1. Si dangling bond with O_3 back-bonding and an added H, near the SiO2-on-Si(110) interface of model 2, at a depth of 3.5 Å in amorphous SiO2 from interface 1: HSE06 (remark: one site in one model; a lower structure may be missing; this method missed its lab check) H passivation (binding) energy vs. interstitial H at 4.1 Å depth in amorphous SiO2, EF − EV = 0 in Si, positive if bound 1.86 eV, Eb (>0 bound) vs. interstitial H at 4.1 Å in a-SiO2, EF at Si mid-gap 2.98 eV, H dissociation energy to an interstitial site 4.1 Å into a-SiO2, EF at the Si CBM (positive if bound) 3.43 eV